Computed values

Compound; Space group; System; Method; Result
CaPt2GaPb; P4/nmm, #129; -; DFT (LDA); density of states within about 0.2 eV of the Fermi level 0.518 states/eV per atom
Hg2Cd4S3Se3; P3m1, #156; at the lattice parameters of Hg2Zn4S3Se3; TASK; hole mass (harmonic mean over directions) 0.315 m_e